Simulation summary

crystal; space group; case; theory; remark; result
fluorinated (-111) surface of monoclinic HfO2 with 18.3 F atoms per nm²; -; "surface F atom (bonded to Hf; 0.5 Å below the adsorbate-free surface's top heavy atom; one of 2 alike) beside intact adsorbed CoCp(CO)2, coverage = 0.76/nm2"; r2SCAN on r2SCAN+rVV10 geometries; "the surface is metastable, as it has a lower form; a bond of the surface opens"; "ground-state Bader charge of F -0.68 e; CLS_max − CLS_min for F 1s over like atoms (initial state) 0.18 eV"
Si-terminated bare CoSi2(111) surface (outermost trilayer Si-Co-Si); -; C atom (bonded to H, 2 C and Zr) of intact adsorbed ZrCp(NMe2)3, coverage = 0.91/nm2; PBEsol ΔSCF on r2SCAN+rVV10 geometries; "not checked against measurements; partly dissociated, with a bond stretched by over 18%; a charge-transfer final state, so the main line may lie higher"; core-level C 1s binding-energy shift (relative to C bonded to H, 2 C and Zr in gaseous ZrCp(NMe2)3, after adding the adsorbate-free surface's work function) -0.61 eV
reaction Rh(cod)(Cp)* → Rh(cyclo[CCH2CH2CHCHCH2CH2CH])(Cp)* + H* on Rh(211) precovered with 11.2 H per nm²; -; 1.78 nm² cell, cod: 1,5-cyclooctadiene; optB88-vdW//rev-vdW-DF2; "the same calculation in rev-vdW-DF2 missed its lab check on clean surfaces' barriers; an adsorbate's ring lies on the surface, and has nearly left its metal; the barrier may be too high, as the path starts above the reactants' lowest state"; forward activation barrier from the adsorbed reactant 1.35 eV
gaseous SbCl2(OtBu); -; name: (tert-butoxo)dichloroantimony; ωB97M-V without VV10//ωB97X-D3(BJ); -; permanent dipole moment (PDM) 1.93 D
pristine Ir(111); -; "band of the C-C stretch of CH bonded to two C and Ir (mixed with the bend of CH bonded to two C and Ir; the higher in wavenumber of 2 such; one mode per cell) at the reacting site before the step C5H5* + H* → CpH (earlier: CpH dissociates at a bond to H), 1.0 nm² supercell"; PBEsol; such values missed their lab check in r2SCAN+rVV10; harmonic frequency 1288 1/cm
wurtzite gallium nitride; P63mc; scandium incorporated on the gallium sublattice complexed with iron incorporated on the gallium sublattice (ScGa–FeGa), charge +1, spin 2, about C1 symmetry, nucleus: Ga with 4 N at 1.93 to 2.01 Å, 3.15 Å from the atom with the most spin; DD-PBE0 on HSE06 geometries; -; "C_Q(⁶⁹Ga) 22.6 MHz; Voronoi atomic spin population ρ 0.006 electrons"
freestanding (001)-oriented ZrO2 thin film 6 cation layers thick, cut from the ferroelectric orthorhombic Pca2_1 phase; -; c as the polar axis, unpassivated, surface polarity assigned as cleaved; r2SCAN+rVV10; "not checked against measurements; the film left that phase as it relaxed, and what it became depends on the search"; "effective coordination number in cation layer 2, counted from the positively polarized surface 6.3; effective coordination number in cation layer 3, counted from the positively polarized surface 6.5; effective coordination number in cation layer 4, counted from the positively polarized surface 6.5; effective coordination number in cation layer 5, counted from the positively polarized surface 6.3"
amorphous SiO2 with 4.1 OH/nm²; -; band of the symmetric Si-O stretch of OH bonded to Si (one mode per cell) at the reacting site before the step O-H* + (O)2Hf(C5H5)(NMe2)* → (O)3Hf(C5H5)* + HNMe2 (earlier: HfCp(NMe2)3 binds at O-H and loses NMe2 as HNMe2, then the grafted group loses NMe2 as HNMe2 to another O-H), 1.5 nm² supercell; rev-vdW-DF2; one small patch, and a learned potential made the glass; mean length of the bonds involved in the stretch 1.642 Å
silicon carbide; F-43m; constant hydrostatic P = 4 GPa, tension ∥ [100], other σ_ij relaxed, σ and ε referenced to the state under P alone; r2SCAN; -; "transverse strain ε_[010] under an applied tensile strain of 1% -0.3 %; transverse strain ε_[010] under an applied tensile strain of 2.5% -0.6 %; transverse strain ε_[010] under an applied tensile strain of 5% -1.1 %; transverse strain ε_[010] under an applied tensile strain of 7.5% -1.5 %; transverse strain ε_[010] under an applied tensile strain of 10% -1.9 %; transverse strain ε_[010] under an applied tensile strain of 12.5% -2.2 %"
hydroxylated alpha-phase Al2O3 (0001) with 15.3 × 10¹⁴ bridging OH groups per cm²; -; "Si atom (in a molecule with no bond to the surface; bonded to N and 3 C) of intact adsorbed trimethyl(pyrrolidino)silane, coverage = 0.73/nm2"; PBEsol ΔSCF on r2SCAN+rVV10 geometries; not checked against measurements; core-level Si 2p3/2 binding-energy shift (relative to Si bonded to N and 3 C in gaseous SiMe3(NC4H8)) -0.65 eV
indium gallium oxide (amorphous, 1 In per 2 Ga); -; "O atom (bonded to 2 In and 2 Ga; 3.96 Å from the defect) at an O vacancy holding one H (charge -1; as H on metal; the missing O was bonded to 1 In and 2 Ga; nearest metals Ga at 1.6 Å, In at 1.7 Å, Ga at 2.1 Å, Ga at 3.2 Å and Ga at 3.8 Å)"; r2SCAN; "not checked against measurements; a learned potential made the glass; metals trap two of the electrons, and in HSE06 such forms are almost never as stable as charge +1; without the cell's charged background, about 0.2 eV higher per unit of positive charge; with the core hole its sign may differ"; "initial-state O 1s core-level shift (CLS) from the mean O binding energy in the defect-free film -0.47 eV; O 1s binding energy shift without final-state effects, relative to the same atom in the absence of the defect -0.11 eV"
post-reaction complex of the silylation IrCl3 + SiH2Cl2 → Ir(SiHCl2)Cl2 + HCl in the gas phase; -; triplet multiplicity; ωB97X-D3(BJ); -; "d(Ir–Cl) for the bond broken by the reaction 2.64 Å; Ir–Cl Mayer BO (bond cleaved in the reaction) 0.32; d(H–Si) for the bond broken by the reaction 3.09 Å; H–Si Mayer BO (bond cleaved in the reaction) 0.00; d(Ir–Si) for the bond formed by the reaction 2.26 Å; Ir-Si Mayer bond order (bond formed by the reaction) 1.10"
gallium zinc oxide (amorphous, 2 Ga per 1 Zn); -; "O atom (bonded to 2 Ga and 1 Zn; 3.03 Å from the defect) at interstitial H (charge -1; as H on metal; nearest metals Ga at 1.6 Å, Zn at 1.8 Å, Zn at 3.0 Å, Ga at 3.4 Å and Ga at 3.4 Å)"; r2SCAN; "not checked against measurements; a learned potential made the glass; usually not the lowest form at this charge; without the cell's charged background, about 0.2 eV higher per unit of positive charge; with the core hole its sign may differ"; "initial-state O 1s core-level shift (CLS) from the mean O binding energy in the defect-free film -0.74 eV; O 1s binding energy shift without final-state effects, relative to the same atom in the absence of the defect -0.23 eV"
S/Nb(110) with 1.1 S atoms nm⁻² adsorbed on the originally clean surface; -; removal of one surface atom as Nb(g), surface unit cell of 0.92 nm²; RPBE//r2SCAN+rVV10; "not checked against measurements; an upper bound"; lowest-energy removal cost among the sites examined, any ligands taken off the surface 7.69 eV
Ni solute at the Σ9(114)[1-10] STGB in fcc Cu; -; Cu substitutional site, 2.1 Å off the boundary plane, 1 solute/1.08 nm²; r2SCAN; this method missed its lab check; E_seg vs. substitutional solute in bulk Cu (E_seg < 0: segregation favored) 0.02 eV
bare Si(111), with adatoms and rest atoms (2×2); -; "C atom (bonded to H, C and N; one of 2 alike) of intact adsorbed pyridine, coverage 0.65 per nm²"; PBEsol ΔSCF on r2SCAN+rVV10 geometries; "the real surface's full reconstruction is left out; less sure, as electrons probably drifted into a level that the hole pulls down"; binding energy E_b of the carbon 1s level with respect to the vacuum level of the surface without adsorbates (calibrated to one measured line) 289.67 eV
gaseous Al(OH)Cl2; -; -; ωB97X-D3(BJ); -; electric dipole magnitude 1.69 D
(111)-oriented TiN with O on every N site of the next growth layer and H attached to one of every three such O atoms; -; "Si atom (in Cl5Si2; bonded to 2 Cl and Si, and to O of the surface) of the adsorbed product of the step O-H* + Si2Cl6 → O-Si(SiCl3)Cl2* + HCl (SiCl3 = trichlorosilyl), coverage = 1.08/nm2"; r2SCAN ΔSCF on r2SCAN+rVV10 geometries; "its lab check passed, but had no case like this; an idealized termination; the product may have lower forms"; binding energy of the Si 2p3/2 photoemission line (zero at the Fermi level, calibrated using one measured line) 103.02 eV
the reaction Co(CH2CHCH2)(CO)3* → Co(CH2CHCH2)(CO)2* + CO* on Co/Si-terminated CoSi(100) precovered with 5.1 I per nm²; -; 1.56 nm² cell; harmonic transition-state theory on RPBE//rev-vdW-DF2; may be too fast, as any rise to the separated fragments isn't counted; log10 of the reactive sticking probability at 300 °C, assuming no blocking by the layer -40.4
amorphous InGaZnO_x (In/Ga/Zn molar ratio 3/2/1); -; "Ga atom (bonded to 5 O; 3.98 Å from the defect) at an O vacancy holding one H (charge +1; as H on metal; the missing O was bonded to 2 In, 1 Ga and 1 Zn; nearest metals Ga at 1.8 Å, Zn at 2.1 Å, In at 2.2 Å, In at 2.5 Å and In at 3.4 Å)"; LAK on r2SCAN geometries; "such values missed their lab check; a learned potential made the glass"; gallium-71 quadrupolar coupling C_Q -13.6 MHz
AbC BcA-stacked ZrSSe/SnS2 heterobilayer with ZrSSe on top, ordered S-Zr-Se from the bottom; -; registry given bottom first, anions in caps, strained to a shared lattice constant a; rev-vdW-DF2; not checked against measurements; "valence band edge referenced to the upper vacuum level -5.965 eV; conduction-band minimum (CBM) measured from the upper-surface vacuum level -5.563 eV"
*Pt(CH2CHCH) → *Pt + *CH2CHCH on Pt(111); -; -; harmonic transition-state theory on r2SCAN+rVV10//rev-vdW-DF2; the same calculation in rev-vdW-DF2 missed its lab check on barriers; "log10 k_fwd (s⁻¹) at 200 °C 5.8; log10 k_fwd (s⁻¹) at 300 °C 7.0; log10 k_fwd (s⁻¹) at 400 °C 7.8; log10 of the site-normalized backward rate constant in s⁻¹ at unit coverages, 300 °C 8.8"
monoclinic gallium oxide; -; magnesium incorporated on the gallium sublattice complexed with hafnium incorporated on the gallium sublattice (MgGa–HfGa), charge +1, spin 1/2, on the Ga site with 6 O at a mean 2.00 Å and the Ga site with 6 O at a mean 2.00 Å, about C1 symmetry, nucleus: Mg with 6 O at 1.98 to 2.12 Å, part of the defect, 2.12 Å from the atom with the most spin; HSE06; the isotropic part lacks core polarization; "²⁵Mg A-tensor eigenvalue closest to zero 1.53 MHz; intermediate-magnitude principal value of the ²⁵Mg hyperfine tensor 2.40 MHz; ²⁵Mg principal hyperfine coupling constant of largest magnitude 2.41 MHz"
dissociative electron capture by Sc(NCO)3 in the gas phase giving Sc(NCO)2 + NCO⁻; -; -; CCSD(T)//ωB97X-D3(BJ); not checked against measurements; reaction threshold energy from thermochemistry at 0 K 1.85 eV